Computed values

With HSE06 hybrid DFT, we obtain for FeAu (P4/nmm) a calculated VBM–CBM gap of 0.00 eV.
With PET-OMat-S (machine-learned potential), we obtain for LaPt2In2B (P4/mmm) a lowest zone-centre optic mode frequency (negative when imaginary) of -82.59 cm^-1.
With MACE-MPA-0+D3(BJ) (machine-learned potential), we obtain for Cs$_2$SrMg$_2$S$_4$ (C2/m) ((001) plane strained biaxially by -0.8%) a lowest zone-centre optic mode frequency (negative when imaginary) of 40.96 cm^-1.
Calculations on CsPSSe$_2$ (Immm) (+1.6% strain along [100], no Poisson relaxation) with DFT (PBEsol) yield an E$_{strain}$ of 0.662 meV/atom and a uniaxial stress (+ tensile, − compressive) of 0.404 GPa.
Calculations on Rb3PTe4 (I-43m) with DFT (PBEsol) (remark: without LO-TO splitting) yield a maximum zone-center phonon frequency (no LO-TO splitting) of 330 cm^-1.
With r2SCAN meta-GGA, we obtain for Cu2SnSiS4 (I-42m, tetragonal) (in the unit cell of Cu2CoSiS4) a lowest zone-centre optic mode frequency (negative when imaginary) of -100.1 cm^-1.
With HSE06 hybrid DFT, we obtain for ordered Ge$_{0.5}$Sn$_{0.5}$S$_{0.75}$Se$_{0.25}$ (R3m) (remark: doubtful: it relaxed to a cell whose proportions differ from the given one's by over 8%) a ΔE$_f$ of -0.25 eV per atom.
Calculations on CsSrBiBr6 (P312) with r²SCAN+D4 (remark: doubtful) yield a harmonic mean of the directional hole effective masses of 9.282 mₑ.
With M08-HX, we obtain for Ga3AlP3As (Amm2) a calculated lowest direct band-gap energy E$_{dir}$ of 4.045 eV.
Calculations on Pb$_2$NiN$_2$ (Fmmm) with DFT-LDA yield a mean density of states in a window of roughly ±0.4 eV centred on E$_F$ of 0.731 states/eV per atom and a largest local magnetic moment (spin contribution) of 0.000 μB.
Calculations on RhCoAl2 (Fm-3m) with BEEF-vdW yield a mean density of states in a window of roughly ±0.2 eV centred on E$_F$ of 0.434 states/eV per atom, an average electron speed at the Fermi level of 3.659 10⁵ m/s, a Hill-averaged shear modulus G$_H$ of 91.99 GPa, an E$_{Hill}$ of 236.1 GPa, a single-crystal elastic constant C11 of 267.5 GPa and a single-crystal elastic constant C12 of 138.4 GPa.
With DFT (PBEsol), we obtain for ordered Cd$_{0.8}$Zn$_{0.2}$S$_{0.8}$Se$_{0.2}$ (R3m) ((0001) plane strained biaxially by +3.6%) (remark: doubtful) a total (electronic + ionic) dielectric constant of 10.9.